tetragonal Ba2 Nb1 O6 Ti1 (#123) by GGA-PBEsol -> heat of formation -3.11 eV per atom
orthorhombic Ag3 In1 Sb2 (#63) by r²SCAN -> density 8.027 g/cm3, mean NN distance 2.841 Å, unit-cell edge length a 12.95 Å, cell parameter along the b axis 7.780 Å, unit cell dimension c 5.602 Å, mean bond length between the Ag site and its 8 nearest neighbours 2.879 Å
tetragonal AgAlS2 (silver aluminum sulfide) (#84) by r²SCAN -> single-crystal elastic constant C33 63.65 GPa, single-crystal elastic constant C44 2.93 GPa, Poisson's ratio (Voigt–Reuss–Hill average) 0.255, polycrystalline longitudinal sound velocity 2.476 km/s, polycrystalline shear wave velocity 1.420 km/s, Debye temperature from elastic constants 155.8 K
monoclinic Au3 Cu7 (#12), +1.2% uniaxial strain along [100] by HSE -> calculated bandgap energy 0.00 eV
Pb3SnSeTe2S (Fmm2) by GGA-PBEsol -> heat of formation -0.41 eV per atom
tetragonal Co4 Cr3 Fe1 (#139), +3% biaxial strain in the (001) plane by PET-OMat-S (machine-learned potential) -> E_strained − E_unstrained 16.35 meV/atom, mean in-plane stress (negative in compression) 7.590 GPa
rhombohedral Cd3 Hg2 S1 Se4 (#160), +2% uniaxial strain along [0001] by MS-PBEl -> volume per atom 29.2 Å³ per atom
Cs2UO2I4 (C2/m) by MACE-MPA-0 (machine-learned potential) -> shear modulus (VRH average) 3.58 GPa, E_VRH 9.63 GPa, Poisson's ratio (Voigt–Reuss–Hill average) 0.344, polycrystalline longitudinal sound velocity 1.840 km/s, polycrystalline shear wave velocity 0.897 km/s, Debye temperature from elastic constants 85.48 K
triclinic CuV2O6 (copper metavanadate) (#2), +1% uniaxial strain along [001] by GGA-PBEsol (remark: doubtful) -> effective mass of electrons 3.05 mₑ
rhombohedral calcium uranate by PET-OMat-S (machine-learned potential) -> volume per atom 13.0 Å³ per atom
tetragonal Fe1 Lu4 Mg3 (#123) by GAM (remark: doubtful: it relaxed to a cell whose proportions differ from the given one's by over 8%) -> average DOS within approximately ±0.2 eV of the Fermi level 0.806 states/eV per atom
rhombohedral LaAlO3 (R-3c), +3% shear strain between [0001] and [11-20] by vdW-DF2 -> effective mass of electrons 0.75 mₑ
Sc4Y3Te (Cmmm) by r²SCAN -> average DOS within approximately ±0.2 eV of the Fermi level 1.389 states/eV per atom
tetragonal B1 Ni2 Rh4 Ti2 (#139), +2% uniaxial strain along [110] by r²SCAN -> unit-cell edge length a 5.584 Å, unit cell dimension c 7.327 Å, density 9.242 g/cm3, mean NN distance 2.135 Å, min. Ti–1NN distance 2.674 Å, longest Ti bond length in the first coordination shell 2.793 Å
trigonal Al1 Au6 La2 (#164) by GGA-PBEsol -> single-crystal elastic constant C33 150.5 GPa, single-crystal elastic constant C44 31.95 GPa, Poisson's ratio (Voigt–Reuss–Hill average) 0.393, polycrystalline longitudinal sound velocity 3.270 km/s, polycrystalline shear wave velocity 1.373 km/s, Debye temperature from elastic constants 167.8 K
monoclinic As4 S1 Sc6 Te1 (#12), -2% uniaxial strain along [001] by PET-MAD-S 1.6 (machine-learned potential) -> volume per atom 20.6 Å³ per atom
cubic As1 Li1 Mg1 Pt1 (#216) by GGA-PBEsol -> Poisson's ratio (Voigt–Reuss–Hill average) 0.372
monoclinic Cl4 Cs1 K2 Tl1 (#10) by WC (remark: doubtful: it includes the strain energy of another functional's geometry) -> heat of formation -1.90 eV per atom
orthorhombic Ge1 Si3 (#59) by GGA-PBEsol -> heat of formation 0.01 eV per atom
Li5HF4 (R-3m) by DD-RSH-CAM (remark: doubtful: the k-mesh, or the interpolation on it, may be too coarse) -> calculated bandgap energy 9.21 eV
orthorhombic Ir2 Pd3 Ru1 Si3 (#38) by PET-OMat-S (machine-learned potential) (remark: without LO-TO splitting) -> maximum zone-center phonon frequency (no LO-TO splitting) 378 cm^-1
tetragonal Cr2 Ga1 (#140) by MACE-MPA-0 (machine-learned potential) -> heat of formation 0.25 eV per atom
HfCl4 (P2/c), -2% biaxial strain in the (001) plane by SCAN -> effective mass of electrons 2.43 mₑ
ZnPb3S3Se (R3m) by r²SCAN -> effective mass of electrons 0.27 mₑ